ωB97M-V/SMD//B3LYP-D4 predicts that the aqueous cleavage of the Ge-Ge bond of GeH2(GeH3)-GeH3 (a cluster model of germanium) by two HF (3 further explicit waters, etchant at 1 mol/L, its parts already together, direct path with no adduct) (remark: this method missed its lab check) has a Gibbs energy of the reactant complex relative to the separated reactants (25 °C) of 31.4 kJ/mol, a Gibbs energy of the transition state relative to the separated reactants (Ge-F forms, Ge-Ge breaks and 5 H transfers, 25 °C) of 163.2 kJ/mol and a Gibbs energy of the product complex relative to the separated reactants (25 °C) of 33.1 kJ/mol. HSE06 on r²SCAN geometries predicts that the three-layer (111) twin lamella in aluminum nitride (AlN) (space group F-43m, #216) (both boundaries taken together) (remark: not checked against measurements) has a fault energy of -184 mJ/m². r²SCAN+rVV10 gives an unsupported (001) nanosheet comprising 8 cationic layers of orthorhombic Pca21-ZrO2 (polarization along c, 1 OH⁻ adsorbed on the positive surface and 1 H⁺ on the negative surface per 27 Å² cell) (remark: not checked against measurements) a surface energy (mean of both faces, relative to the crystal and free H2O at 0 K) of 1.4 J/m2, an energy relative to the bulk monoclinic (P21/c) phase and free H2O at 0 K of 329.9 meV per cation and an energy of the crystal that it was cut from relative to the bulk monoclinic (P21/c) phase of 34.8 meV per cation. PBE0-D3(BJ) predicts that the gas-phase reaction ZnMeF → ZnMe + F has a Zn-F distance to the leaving ligand in the reactant of 1.741 Å, a total Wiberg-Mayer bond order to the leaving ligand of 0.31, a relaxed force constant of the bond that breaks of 387 N/m, a Bader charge on the leaving ligand in the reactant of -0.73 e and an electronic dissociation energy to unrelaxed fragments of 534 kJ/mol.